We ran r2SCAN with a full core hole on an O atom (neighbours Ga at 1.90 Å (which has 5 O), Zn at 1.98 Å (4 O), Zn at 2.05 Å (4 O), In at 2.19 Å (5 O)) in amorphous InGaZnO4 (cooled at 270 K/ps) (defect-free, quenched sample 1, 1 eV broadening, energy scale calibrated to ZnO's measured peak) (remark: not checked against measurements; a learned potential made the glass) and found that its peak cross-section of the O K-edge absorption (1st of 3 peaks) is 1.15 Mb, its peak cross-section of the O K-edge absorption (2nd of 3 peaks) is 0.99 Mb and its peak cross-section of the O K-edge absorption (3rd of 3 peaks) is 0.78 Mb.